First-principles data

Ge$_{2}$Ni$_{2}$Sr in I4/mmm was studied in WC, where its average volume per atom equals 17.4 A^3/atom.
CdPdSi in Fmmm (P = 4.5 GPa) was studied in PET-MAD-S 1.6 (machine-learned potential), where its average volume per atom equals 16.4 A^3/atom.